r²SCAN predicts that the Ba-Au compound Ba₅Au₄ [P2₁/c, No. 14] has a g(EF) of 0.68 per eV per atom. r²SCAN gives V5Pt4Ga [P4/mmm] a g(EF) of 0.59 per eV per atom. r²SCAN gives the Ni-In-Sn compound Ni₈InSn₂ [Immm, No. 71] a g(EF) of 0.72 per eV per atom. r²SCAN gives LaB2C [R-3m] a g(EF) of 0.30 per eV per atom.